{"compound": "Co2TaSn", "space_group": "Fm-3m, No. 225", "system": "(110)-oriented surface", "method": "r2SCAN meta-GGA", "workfunction [eV]": 4.69}
{"compound": "TiIrPt2", "space_group": "P4/nmm, No. 129", "system": "(001)-oriented surface", "method": "r2SCAN meta-GGA", "workfunction [eV]": 4.94}
{"compound": "Ni3Bi2S2", "space_group": "C2/m", "system": "(001) surface, no spin", "method": "r2SCAN meta-GGA", "workfunction [eV]": 4.46}
{"compound": "LiTiO2", "space_group": "I4_1/amd, No. 141", "system": "(001)-oriented surface", "method": "DFT (PBE)", "workfunction [eV]": 2.44}